Q: What does PBEsol give for CoRuTa₆ (space group Pm-3)?
A: The formation energy is -0.17 eV per atom.

Q: What does rSCAN give for AuMgPdZn (space group F-43m)?
A: The formation energy is -0.54 eV per atom.

Q: What does PBEsol give for Ba₂Hf₃S₈ (space group C2/m)?
A: The formation energy is -1.80 eV per atom.

Q: What does HSE06 give for AuCl₄K₂ (space group P4/mmm)?
A: The formation energy is -1.30 eV per atom.

Task: estimate the LDA result for Hf₃Se (space group Cmcm) (remark: doubtful: it includes the strain energy of another functional's geometry).
Answer: formation energy -0.60 eV per atom

Q: What does revTPSS give for ZrTiCu (space group Imma) (remark: doubtful: it includes the strain energy of another functional's geometry)?
A: The formation energy is -0.02 eV per atom.

Q: What does optB88-vdW give for CLaSc (space group Pmmn)?
A: The formation energy is -0.39 eV per atom.

Task: estimate the PET-OMat-S (machine-learned potential) result for C₄TaTi₂V (space group P2/m).
Answer: formation energy -0.74 eV per atom

Q: What does r2SCAN+D3(BJ)-ATM give for As₆Ga₇N (space group R3)?
A: The formation energy is -0.40 eV per atom.

Task: estimate the TPSS result for RuCu2Ag (space group F-43m).
Answer: formation energy 0.51 eV per atom

Q: What does r2SCAN+rVV10 give for Co₆LuScTi₄ (space group I4/mmm)?
A: The formation energy is -0.39 eV per atom.

Task: estimate the HSE06 result for Ag₂CuSbSe₄ (space group I-42m) (remark: doubtful: it includes the strain energy of another functional's geometry).
Answer: formation energy -0.20 eV per atom